1. BaMg2As2(0001) with a SrTl(110) overlayer: r2SCAN+rVV10 smallest cross-interface atomic separation 2.93 angstrom, dipole-induced potential shift at the interface -0.0461 eV
2. film of Ag(111) on SrMoO4(101), fit 3: r2SCAN+rVV10 with HSE06 band edges (remark: this method failed a lab check: a barrier's change between two metals on one substrate) φ_Bn 1.68 eV, φ_Bp 3.50 eV
3. SrTiO3(110)/cubic ZnS(110): r2SCAN+rVV10 with HSE06 band edges band offset VBM(SrTiO3) − VBM(ZnS) -1.91 eV, band offset CBM(SrTiO3) − CBM(ZnS) -1.97 eV
4. Pm-3m ScPt3(110) on Fm-3m Na2O(110): r2SCAN+rVV10 (remark: this method failed a lab check: work of separation) work of separation W_sep 2.55 J/m²
5. HfSiO4(110)/Zn3Mo2O9(001): r2SCAN+rVV10 with HSE06 band edges band offset VBM(HfSiO4) − VBM(Zn3Mo2O9) -1.07 eV, band offset CBM(HfSiO4) − CBM(Zn3Mo2O9) 1.82 eV
6. CdGa2SnAs4 [I-4]: r²SCAN bulk modulus 63 GPa
7. 4H-SiC–amorphous YO1.29N0.14 interface: dielectric-dependent PBE0 (remark: a learned potential made the glass) computed E_g of the dielectric 4.31 eV
8. InP(111)A with a Bi2Te2S(0001) overlayer, fit 2: r2SCAN+rVV10 work of separation W_sep 0.383 J/m², smallest cross-interface atomic separation 3.21 angstrom, dipole-induced potential shift at the interface -0.414 eV
9. I4/mcm Ir3Si(001) on P-3m1 La2O3(01-11): r2SCAN+rVV10 smallest cross-interface atomic separation 2.03 angstrom, dipole-induced potential shift at the interface 1.77 eV
10. Pbca PdSe2(001) on C2/c SrAl4O7(100): r2SCAN+rVV10 with HSE06 band edges band offset VBM(PdSe2) − VBM(SrAl4O7) 1.40 eV
11. Ba3Nb2O8(01-12)/PbZrO3(100): r2SCAN+rVV10 with HSE06 band edges band offset VBM(Ba3Nb2O8) − VBM(PbZrO3) -0.981 eV, band offset CBM(Ba3Nb2O8) − CBM(PbZrO3) 1.68 eV
12. Ca3V on amorphous Al2O3: r²SCAN (remark: a learned potential made the glass) vacuum work function of the separated metal slab 2.79 eV